With CCSD(T)//PBE0-D3(BJ), we obtain for the gas-phase reaction SnCl(NMe2)3 → Sn(NMe2)3 + Cl a bond dissociation enthalpy at 298 K of 369.7 kJ/mol.
With ωB97M(2)//PBE0-D3(BJ), we obtain for the gas-phase reaction InMe2(SiMe3) → InMe2 + SiMe3 (remark: not checked against measurements) a bond dissociation enthalpy at 298 K of 259.7 kJ/mol.
Calculations on the gas-phase reaction SnMe3(OSiH3) → SnMe2(OSiH3) + Me with CCSD(T)//PBE0-D3(BJ) yield a bond dissociation enthalpy at 298 K of 293.0 kJ/mol.
With ωB97M-V//PBE0-D3(BJ), we obtain for the gas-phase reaction Ag(OEt) → Ag + OEt (remark: not checked against measurements) a bond dissociation enthalpy at 298 K of 182.3 kJ/mol, a Gibbs energy of reaction at 298 K and 1 bar of 145 kJ/mol, a Gibbs energy of reaction at 500 K and 1 bar of 119 kJ/mol and a Gibbs energy of reaction at 700 K and 1 bar of 93 kJ/mol.
With ωB97M-V//PBE0-D3(BJ), we obtain for the gas-phase reaction Mg(CF3)Cl → MgCl + CF3 (remark: not checked against measurements) a bond dissociation enthalpy at 298 K of 282.0 kJ/mol, a Gibbs energy of reaction at 298 K and 1 bar of 237 kJ/mol, a Gibbs energy of reaction at 500 K and 1 bar of 205 kJ/mol and a Gibbs energy of reaction at 700 K and 1 bar of 174 kJ/mol.
With r2SCAN-D4//PBE0-D3(BJ), we obtain for the gas-phase reaction SnH3(SiMe3) → SnH3 + SiMe3 a bond dissociation enthalpy at 298 K of 265.5 kJ/mol.
With r2SCAN-D4//PBE0-D3(BJ), we obtain for the gas-phase reaction Co(triaz)2 → Co(triaz) + triaz (triaz: 1,3-diisopropyltriazenido) (remark: not checked against measurements; a ground state's spin is unsure) a bond dissociation enthalpy at 298 K of 350.4 kJ/mol.
Calculations on the gas-phase reaction WCl2(OiPr)4 → WCl2(OiPr)3 + OiPr with ωB97M(2)//PBE0-D3(BJ) (remark: not checked against measurements) yield a bond dissociation enthalpy at 298 K of 338.0 kJ/mol.
With PBE0-D3(BJ), we obtain for the gas-phase reaction TaF4(NEt2) → TaF3(NEt2) + F a bond dissociation enthalpy at 298 K of 568.4 kJ/mol and a reaction entropy at 298 K and 1 bar of 147 J/(mol K).
With r2SCAN-D4//PBE0-D3(BJ), we obtain for the gas-phase reaction SeMe → Se + Me a bond dissociation enthalpy at 298 K of 256.4 kJ/mol.
Calculations on the gas-phase reaction Ni(CO)3(PH3) → Ni(CO)3 + PH3 with r2SCAN-D4//PBE0-D3(BJ) (remark: this method missed its lab check) yield a bond dissociation enthalpy at 298 K of 110.3 kJ/mol.
With ωB97M(2)//PBE0-D3(BJ), we obtain for the gas-phase reaction Y(NCO)3 → Y(NCO)2 + NCO (remark: not checked against measurements) a bond dissociation enthalpy at 298 K of 509.2 kJ/mol.
Calculations on the gas-phase reaction MgCp(tBu) → MgCp + tBu with PBE0-D3(BJ) (remark: not checked against measurements) yield a bond dissociation enthalpy at 298 K of 186.3 kJ/mol and a reaction entropy at 298 K and 1 bar of 164 J/(mol K).
Calculations on the gas-phase reaction InH2(NHtBu) → InH2 + NHtBu with r2SCAN-D4//PBE0-D3(BJ) (remark: not checked against measurements) yield a bond dissociation enthalpy at 298 K of 275.2 kJ/mol.
With PBE0-D3(BJ), we obtain for the gas-phase reaction Si(nPr)(OMe)3 → Si(nPr)(OMe)2 + OMe (remark: not checked against measurements) a bond dissociation enthalpy at 298 K of 477.7 kJ/mol and a reaction entropy at 298 K and 1 bar of 180 J/(mol K).
With ωB97M(2)//PBE0-D3(BJ), we obtain for the gas-phase reaction GaBr3(SMe2) → GaBr3 + Me2S (remark: this method missed its lab check) a bond dissociation enthalpy at 298 K of 107.5 kJ/mol.